First-principles data

We ran DFT-PBEsol on substitutional germanium on the aluminum site in alpha-Al2O3 (relaxed off-site Ge configuration, -3 charge state) and found that its on-site spring constant k_min of germanium in the most compliant direction is 15.8 eV/Å², its middle eigenvalue of the on-site force-constant matrix of Ge is 16.3 eV/Å² and its on-site spring constant k_max of germanium in the direction of greatest stiffness is 16.3 eV/Å².
When substitutional germanium on the carbon site in 4H-SiC (P6_3mc, no. 186) (4H structure, defect on C_h with net charge +2 and 2 unpaired electrons) is calculated with DFT-PBEsol (remark: its small supercell probably lowers the symmetry; rough, as its electronic state depends on the k-points; the force constants are rough; sensitive to a small gap between the defect's levels), the on-site spring constant k_min of germanium in the most compliant direction is 15.0 eV/Å², the middle eigenvalue of the on-site force-constant matrix of Ge is 16.3 eV/Å² and the on-site spring constant k_max of germanium in the direction of greatest stiffness is 22.1 eV/Å².
When substitutional germanium on the antimony site in GaSb (defect charge of -1) is calculated with hybrid DFT (HSE06), the isotropic on-site force constant of Ge is 10.8 eV/Å².